DFT results

formula	symmetry	system	functional	remark	result
rutile SnO2	P42/mnm	Ga on Sn's site next to Ta on Sn's site, in its lowest form at each charge	HSE06	the supercell may bias an open shell's anisotropy; not checked against measurements	linear strain dependence of the formation energy under in-plane biaxial tension on (001), defect charge +1, Fermi level pinned at the valence band edge 57 meV/%; first derivative of the defect formation energy with respect to tensile strain, [100] uniaxial stress, q = +1, Fermi level pinned at the top of the valence band 12 meV/%
baddeleyite-type HfO₂	-	calcium-for-hafnium substitution paired with a niobium-for-hafnium substitution, ground-state structure at each charge state q	r²SCAN	the pair may not be bound; the supercell may bias an open shell's anisotropy; not checked against measurements	linear strain dependence of the formation energy under in-plane biaxial tension on (001), defect charge -3, Fermi level pinned at the valence band edge -262 meV/%; first derivative of the defect formation energy with respect to tensile strain, [100] uniaxial stress, q = -3, Fermi level pinned at the top of the valence band -188 meV/%
MgO	Fm-3m	Sc on Mg's site next to Ti on Mg's site, in its lowest form at each charge	DD-r2SCAN	the pair may not be bound; the supercell may bias an open shell's anisotropy; not checked against measurements	min. slope of formation energy vs. (001) biaxial tensile strain across orientational variants of the defect, q = +2, E_F = VBM -152 meV/%; biaxial strain coefficient of the defect formation energy ((001) plane, tensile positive), highest value over all orientations, charge state +2, Fermi energy at the valence-band edge -122 meV/%; strain derivative of the defect formation energy for uniaxial stress along [110] (tensile strain positive), charge state +2, E_F at the VBM, minimum over defect orientations -74 meV/%; strain coefficient of the formation energy (tension positive) for uniaxial loading along [110] with free lateral relaxation, most positive over orientations, charge +2, Fermi level at E_V -57 meV/%
monoclinic ZrO₂	-	lanthanum-for-zirconium substitution paired with a nitrogen-for-oxygen substitution, ground-state structure at each charge state q	DD-r2SCAN	the supercell may bias an open shell's anisotropy; not checked against measurements	linear strain dependence of the formation energy under in-plane biaxial tension on (001), defect charge +1, Fermi level pinned at the valence band edge -301 meV/%; first derivative of the defect formation energy with respect to tensile strain, [100] uniaxial stress, q = +1, Fermi level pinned at the top of the valence band -130 meV/%
corundum (Al₂O₃)	-	germanium-for-aluminum substitution paired with a magnesium-for-aluminum substitution, ground-state structure at each charge state q	DD-r2SCAN	the supercell may bias an open shell's anisotropy; not checked against measurements	linear strain dependence of the formation energy under in-plane biaxial tension on (001), defect charge +1, Fermi level pinned at the valence band edge -93 meV/%; strain derivative of the defect formation energy for uniaxial stress along [100] (tensile strain positive), charge state +1, E_F at the VBM, minimum over defect orientations -58 meV/%; strain coefficient of the formation energy (tension positive) for uniaxial loading along [100] with free lateral relaxation, most positive over orientations, charge +1, Fermi level at E_V 2 meV/%
HfZrO₄	Pc	magnesium-for-hafnium substitution paired with a tantalum-for-hafnium substitution, ordered phase of the alloy, minimum-energy defect configuration at each q	r²SCAN	the supercell may bias an open shell's anisotropy; not checked against measurements	slope of the defect formation energy versus biaxial strain in the (001) plane (tensile positive) for charge state 0 78 meV/%; strain derivative of the defect formation energy under uniaxial tension along [100], charge state 0 23 meV/%
rhombohedral LaAlO3	R-3c	Ca on La's site next to a vacancy of O, in its lowest form at each charge	HSE06	rough, as the host's stress is far from linear; the supercell may bias an open shell's anisotropy; not checked against measurements	slope of the defect formation energy versus biaxial strain in the (001) plane (tensile positive) for charge state 0 55 meV/%; lowest slope of formation energy vs. tensile strain among defect orientations, uniaxial stress along [100], charge 0 -10 meV/%; dE_f/dε for uniaxial stress ∥ [100] (ε > 0 in tension, q = 0, max. over orientations) 23 meV/%